Calculated properties

At the DFT-LDA level, rutile TiO2 with 1 Be for Ti and 2 Ta for Ti in 8 formula units (lowest arrangement found, stress-free, space group Cm, the ideal rutile cell's axes a ≤ b) (remark: the same calculation in r2SCAN+rVV10 missed its lab check; the rutile cell is partly reconstructed; the cell is polar, so this may be a frozen ferroelectric's response; undoped rutile TiO2 comes out much too soft) shows a frequency of the soft mode polarized along a of 86 cm^-1, a soft TO mode frequency for E ∥ b of 112 cm^-1, a soft TO mode frequency for E ∥ c of 206 cm^-1, a proportion of the ionic dielectric response along a arising from the soft phonon of 0.17, a soft-mode fraction of the ionic dielectric tensor component ε_ion,bb of 0.70 and a soft-mode share of the c-axis lattice permittivity of 0.16.
At the DFT (PBEsol) level, a (110)-oriented rock-salt MgO/BeO superlattice (1/1 stacking of cation planes, fully relaxed cell, P21 symmetry, pseudocubic setting a ≤ b) (remark: the same calculation in r2SCAN+rVV10 missed its lab check; the rock-salt cell is probably only metastable) shows a frequency of the soft mode polarized along a of 227 cm^-1, a soft TO mode frequency for E ∥ b of 313 cm^-1, a soft TO mode frequency for E ∥ c of 393 cm^-1, a proportion of the ionic dielectric response along a arising from the soft phonon of 0.13, a soft-mode fraction of the ionic dielectric tensor component ε_ion,bb of 0.21 and a soft-mode share of the c-axis lattice permittivity of 0.33.
At the r²SCAN+rVV10 level, rutile TiO2 with 1 Ca for Ti and 2 interstitial H in 16 formula units (lowest arrangement found, stress-free, space group P1, the ideal rutile cell's axes a ≤ b) (remark: this method missed its lab check; the rutile cell can't hold a distortion that may lower it; undoped rutile TiO2 comes out much too soft) shows a frequency of the soft mode polarized along a of 83 cm^-1, a soft TO mode frequency for E ∥ b of 161 cm^-1, a soft TO mode frequency for E ∥ c of 86 cm^-1, a proportion of the ionic dielectric response along a arising from the soft phonon of 0.13, a soft-mode fraction of the ionic dielectric tensor component ε_ion,bb of 0.10 and a soft-mode share of the c-axis lattice permittivity of 0.11.
According to DFT (PBEsol), MgO:Be (rock salt, 4 Be_Mg in 16 f.u.) (one quasi-random cell, (001) film clamped to the lattice of NbN, space group P1, pseudocubic axes a ≤ b) (remark: the same calculation in r2SCAN+rVV10 missed its lab check; the rock-salt cell is far from its ideal form; r2SCAN+rVV10 missed a lab check of how strain shifts anatase's soft mode) has a frequency of the soft mode polarized along a of 169 cm^-1, a soft TO mode frequency for E ∥ b of 114 cm^-1, a soft TO mode frequency for E ∥ c of 566 cm^-1, a proportion of the ionic dielectric response along a arising from the soft phonon of 0.09, a soft-mode fraction of the ionic dielectric tensor component ε_ion,bb of 0.15 and a soft-mode share of the c-axis lattice permittivity of 0.10.
At the r²SCAN+rVV10 level, the Ruddlesden-Popper phase Sr4Ti3O10 with 2 La-for-Sr and 2 Al-for-Ti substitutions per 2 formula units (lowest arrangement found, stress-free, space group C2, the ideal Ruddlesden-Popper cell's axes a ≤ b) (remark: this method missed its lab check; functionals disagree on whether it's polar) shows a frequency of the soft mode polarized along a of 148 cm^-1, a soft TO mode frequency for E ∥ b of 153 cm^-1, a soft TO mode frequency for E ∥ c of 187 cm^-1, a proportion of the ionic dielectric response along a arising from the soft phonon of 0.18, a soft-mode fraction of the ionic dielectric tensor component ε_ion,bb of 0.52 and a soft-mode share of the c-axis lattice permittivity of 0.36.
At the r²SCAN+rVV10 level, an anatase cell of 8 TiO2 units in which lead replaces 1 of the titanium atoms and fluorine replaces 2 of the oxygen atoms (lowest-energy config. found, stress = 0, SG P-42m, ideal anatase axes, a ≤ b) (remark: this method missed its lab check) shows a frequency of the soft mode polarized along a of 47 cm^-1, a soft TO mode frequency for E ∥ b of 47 cm^-1, a soft TO mode frequency for E ∥ c of 105 cm^-1, a proportion of the ionic dielectric response along a arising from the soft phonon of 0.11, a soft-mode fraction of the ionic dielectric tensor component ε_ion,bb of 0.11 and a soft-mode share of the c-axis lattice permittivity of 0.13.
According to DFT (PBEsol), rutile TiO2 with 2 Ti replaced by Ga and 2 O by Cl in a supercell of 8 formula units (minimum-energy configuration among those examined, no residual stress, sp. gr. Cm, rutile parent-cell axes (a ≤ b)) (remark: the same calculation in r2SCAN+rVV10 missed its lab check; the cell is polar, so this may be a frozen ferroelectric's response; undoped rutile TiO2 comes out much too soft) has a frequency of the soft mode polarized along a of 79 cm^-1, a soft TO mode frequency for E ∥ b of 79 cm^-1, a soft TO mode frequency for E ∥ c of 233 cm^-1, a proportion of the ionic dielectric response along a arising from the soft phonon of 0.19, a soft-mode fraction of the ionic dielectric tensor component ε_ion,bb of 0.19 and a soft-mode share of the c-axis lattice permittivity of 0.21.
According to DFT-LDA, MgO:Sr (rock salt, 4 Sr_Mg in 16 f.u.) (single SQS realization, lattice and atoms fully relaxed at zero pressure, Cm, axes apc ≤ bpc ≤ cpc) (remark: the same calculation in r2SCAN+rVV10 missed its lab check; the cell is polar, so this may be a frozen ferroelectric's response) has a frequency of the soft mode polarized along a of 28 cm^-1, a soft TO mode frequency for E ∥ b of 28 cm^-1, a soft TO mode frequency for E ∥ c of 97 cm^-1, a proportion of the ionic dielectric response along a arising from the soft phonon of 0.82, a soft-mode fraction of the ionic dielectric tensor component ε_ion,bb of 0.82 and a soft-mode share of the c-axis lattice permittivity of 0.34.
According to r²SCAN+rVV10, perovskite SrTiO3:La,Al (1 La_Sr + 1 Al_Ti per 4 f.u.) (lowest arrangement found, (001) film clamped to the lattice of SrRuO3, space group P1, pseudocubic axes a ≤ b) (remark: this method missed its lab check; for one orientation of the dopants; the cell is polar, so this may be a frozen ferroelectric's response; r2SCAN+rVV10 missed a lab check of how strain shifts anatase's soft mode; omits the quantum motion that keeps real SrTiO3 non-polar) has a frequency of the soft mode polarized along a of 54 cm^-1, a soft TO mode frequency for E ∥ b of 37 cm^-1, a soft TO mode frequency for E ∥ c of 145 cm^-1, a proportion of the ionic dielectric response along a arising from the soft phonon of 0.29, a soft-mode fraction of the ionic dielectric tensor component ε_ion,bb of 0.17 and a soft-mode share of the c-axis lattice permittivity of 0.10.
According to DFT (PBEsol), perovskite SrTiO3:La,N (1 La_Sr + 1 N_O per 8 f.u.) (minimum-energy configuration among those sampled, fully optimized, P1 symmetry, a ≤ b ≤ c in pseudocubic notation) (remark: the same calculation in r2SCAN+rVV10 missed its lab check; functionals disagree on whether it's polar; the cell is polar, so this may be a frozen ferroelectric's response; omits the quantum motion that keeps real SrTiO3 non-polar) has a frequency of the soft mode polarized along a of 49 cm^-1, a soft TO mode frequency for E ∥ b of 102 cm^-1, a soft TO mode frequency for E ∥ c of 49 cm^-1, a proportion of the ionic dielectric response along a arising from the soft phonon of 0.14, a soft-mode fraction of the ionic dielectric tensor component ε_ion,bb of 0.11 and a soft-mode share of the c-axis lattice permittivity of 0.20.
According to DFT (PBEsol), anatase-phase TiO2 in which 1 Dy and 1 Ta replace Ti atoms in a cell of 8 formula units (minimum-energy configuration among those examined, symmetry P1, at zero applied stress, ideal anatase axes ordered a ≤ b) (remark: the same calculation in r2SCAN+rVV10 missed its lab check; functionals disagree on whether it's polar; the cell is polar, so this may be a frozen ferroelectric's response) has a frequency of the soft mode polarized along a of 126 cm^-1, a soft TO mode frequency for E ∥ b of 124 cm^-1, a soft TO mode frequency for E ∥ c of 263 cm^-1, a proportion of the ionic dielectric response along a arising from the soft phonon of 0.21, a soft-mode fraction of the ionic dielectric tensor component ε_ion,bb of 0.21 and a soft-mode share of the c-axis lattice permittivity of 0.20.
According to DFT-LDA, Si-substituted rutile TiO2 (1 Si_Ti per 8-f.u. cell) (Cm phase, epitaxially strained in the (110) plane to match MoO2, ideal rutile parent axes ordered a ≤ b) (remark: the same calculation in r2SCAN+rVV10 missed its lab check; for one orientation of the dopants; the cell is polar, so this may be a frozen ferroelectric's response; r2SCAN+rVV10 missed a lab check of how strain shifts anatase's soft mode; undoped rutile TiO2 comes out much too soft) has a frequency of the soft mode polarized along a of 170 cm^-1, a soft TO mode frequency for E ∥ b of 170 cm^-1, a soft TO mode frequency for E ∥ c of 142 cm^-1, a proportion of the ionic dielectric response along a arising from the soft phonon of 0.31, a soft-mode fraction of the ionic dielectric tensor component ε_ion,bb of 0.31 and a soft-mode share of the c-axis lattice permittivity of 0.18.